{"formula": "NH₂ on the (110) surface of molybdenum precovered with 12.5 NH species per nm²", "case": "slab area 1.12 × 10⁻¹⁴ cm² per cell", "xc": "rev-vdW-DF2", "shortest N-Mo distance (adsorbate N, surface Mo) [Å]": 2.16, "r_max(N–H), adsorbate-internal bonds [Å]": 1.03}